Simulation summary

The reaction Si-O + HBr → Si-Br + H-O of one molecule with one Si-O bond in regular-density glassy SiO₂ (structure created by bond switching) (one bond chosen as representative, 1.6 Å long, coordination 4 O at the attacked Si and 2 Si at the leaving O, angle at that O 155°) was studied in rev-vdW-DF2 on r2SCAN+rVV10 geometries (remark: the same calculation in r2SCAN+rVV10 missed its lab check on reaction energies; the glass is a bond-switching model; the attacked bond doesn't fully break), where its product-state energy with the free molecule plus empty glass as the zero of energy (negative = more stable) equals 1.45 eV.
Within optB88-vdW//rev-vdW-DF2, the reaction Al(Me-amd)Cl* → AlCl* + Me-amd* on Al/Cu-terminated η2-CuAl(001) (axes b < c < a) (Me-amd: N,N'-dimethylacetamidinate) (remark: this method puts whole depositions too far uphill) is found to have a ΔE of reaction with adsorbates at infinite separation of 0.51 eV.
the H₂O* → OH* + H* step on the (101) face of Al/Cu-terminated θ-CuAl₂ was studied in RPBE//rev-vdW-DF2 (remark: not checked against measurements), where its ΔE of reaction with adsorbates at infinite separation equals -0.80 eV.
cyclo[C(CH₂CH₃)(SiI)CHCHCHCH]* dissociating to (EtCp)* + SiI* on the nickel/silicon-terminated NiSi(010) surface (axes b < a < c) was studied in r2SCAN+rVV10//rev-vdW-DF2 (remark: not checked against measurements), where its ΔE of reaction with adsorbates at infinite separation equals -0.44 eV.
the reaction Ni(tmeda)Cl* + Al(C2H5)3Cl* → Ni(tmeda)(C2H5)Cl* + Al(C2H5)2Cl* on Al-terminated NiAl(100) (tmeda: tetramethylethylenediamine) was studied in optB88-vdW//rev-vdW-DF2 (remark: this method puts whole depositions too far uphill; a bond is so stretched that an adsorbate may be little more than its pieces; a pose with a barely broken bond is lower), where its ΔE of reaction with adsorbates at infinite separation equals 1.72 eV.
Within RPBE//rev-vdW-DF2, the reaction CH3OH* → CH2OH* + H* on Ru(10-15) precovered with 5.9 C2H5 per nm² (1.35 nm² cell) (remark: not checked against measurements; the layer rearranges into a higher form than its reference, and a lower one may exist; the layer rearranges into a lower form than its reference; the layer has a lower arrangement that the search missed; the search may have missed a lower arrangement of the layer) is found to have a ΔE of reaction with adsorbates at infinite separation of 0.31 eV.
The etch step (*N)3Si(OH) + H2O(g) → (*N)2Si(OH)2 + *NH (H2O breaking the Si-N back bond) on amorphous Si3N4 with 4.3 NH2 and 4.3 NH per nm² (at the Si that starts bonded to O at 1.65, N at 1.74, N at 1.75 and N at 1.77 Å, whose 1.77 Å bond breaks, 1.16 nm² cell) was studied in rev-vdW-DF2//r2SCAN+rVV10 (remark: not checked against measurements; its edge-sharing tetrahedra may be unusually reactive; one patch of a glass that a learned potential made; one site of one small amorphous model; the surface is metastable, as it has a lower form), where its reaction energy from separated reactants to product equals 0.64 eV.
the transfer of one hydrogen atom from NH₃* to the surface, leaving NH₂*, on Ir(111) initially covered with 1.9 Cp rings/nm² (simulation cell of 1.61 nm² in the surface plane) was studied in RPBE//rev-vdW-DF2 (remark: not checked against measurements; the layer rearranges into a lower form than its reference; the layer has a lower arrangement that the search missed), where its ΔE of reaction with adsorbates at infinite separation equals 0.34 eV.